- one K atom on free-standing graphene with a six-atom hole (one ring) whose 6 rim atoms each carry one H, where it lands, in a periodic sheet of 72 atoms: r2SCAN+rVV10 Φ (atom side) 2.33 eV
- Co1 Si2 (#225), freestanding 1.13 nm (110) film, 6 monolayers: r2SCAN meta-GGA (remark: this method missed its lab check on elements' work functions) workfunction ϕ 4.96 eV
- clean TiN(100) surface after uptake of 8.4 O atoms/nm², A = 0.71 nm² per surface cell: RPBE//r2SCAN+rVV10 (remark: a rebuilt layer, which a real surface needn't reach; the slab may be too thin) vacuum level relative to the Fermi level 5.15 eV, Δφ vs. the unmodified surface 2.52 eV
- Nb grown pseudomorphically on Pd(111), 2 ML: r2SCAN+rVV10 (remark: the slab's magnetism may be an artefact) vacuum level relative to the Fermi level 5.13 eV, shortest bond from the contact layer to a substrate Pd atom 2.75 Å, q_Bader per atom (first layer) 0.42 e, abs(μ_spin) per atom (Hirshfeld, top layer) 0.01 μ_B, d-band centre of the outermost atomic layer, referenced to the Fermi energy 0.92 eV